First-principles data

| Compound | Space group | Method | Intraband plasma frequency [eV] | √⟨v_F²⟩ [×10⁵ m/s] | λ × ρ_0 [×10⁻¹⁶ Ω m²] | Lowest Drude plasma frequency [eV] | Plasma frequency along the direction where it is highest [eV] | Product of resistivity and electron mean free path along the most favourable axis [×10⁻¹⁶ Ω m²] |
|---|---|---|---|---|---|---|---|---|
| RbCuCoSe3 | P21/m, #11 | r2SCAN meta-GGA | 1.77 | 2.22 | 38.6 | 0.34 | 2.64 | 19.0 |
| Sr8As2P3 | Cmmm | r2SCAN+rVV10 | 1.39 | 3.52 | 96.2 | 1.31 | 1.45 | 86.9 |